[DFT (r2SCAN)] AlGeSc, film, in (100) orientation,, ca. 8 Å thick, in the ordered crystal's own setting, outermost Al sites occupied by Ga: calculated band-gap energy = 0.00 eV
[hybrid DFT (HSE06)] Au4Nb (space group I4/mmm, No. 139): calculated band-gap energy = 0.00 eV
[DFT (r2SCAN)] Co4FeNi8 (space group C2/m, No. 12): calculated band-gap energy = 0.00 eV
[r2SCAN+SOC] AuCaInMg (space group C2/m, No. 12): calculated band-gap energy = 0.00 eV
[DFT (r2SCAN)] Au2InSn (space group Pmmn), (100) surface, 8.5 Å film: calculated band-gap energy = 0.00 eV
[DFT (r2SCAN)] AuFeZn (space group P4/nmm, No. 129): calculated band-gap energy = 0.00 eV
[DFT (r2SCAN)] Fe2LaNP (space group Cmcm, No. 63), (100) slab, film thickness 7.5 Å: calculated band-gap energy = 0.00 eV
[hybrid DFT (HSE06)] Ba2CP2Br2 (space group C2/m): calculated band-gap energy = 2.41 eV
[DFT-PBEsol] CoGeSc, film, in (10-10) orientation,, ~11 Å thick, indexed on the ordered crystal's axes: calculated band-gap energy = 0.00 eV
[DFT (r2SCAN)] Rb6TeSe5 (space group P31m): calculated band-gap energy = 1.10 eV
[r2SCAN+SOC] AlMoRu (space group I4mm, No. 107), (110) slab, film thickness 10.4 Å: calculated band-gap energy = 0.00 eV
[GAM] Ag2CuSe4Sn (space group I-4, No. 82), (100) slab, film thickness 5.9 Å: calculated band-gap energy = 0.00 eV
[HISS] AlPtPd2 (space group C2/m): calculated band-gap energy = 0.00 eV
[hybrid DFT (HSE06)] As2CaPd (space group Cmcm, No. 63), (001) slab, film thickness 4.6 Å: calculated band-gap energy = 0.00 eV
[BEEF-vdW] Cu3Pt4W (space group I4/mmm, No. 139), (100) slab, film thickness 7.8 Å: calculated band-gap energy = 0.00 eV
[HSEsol] CaAgBi (space group P63mc), (10-10) surface, 4.2 Å film: calculated band-gap energy = 0.91 eV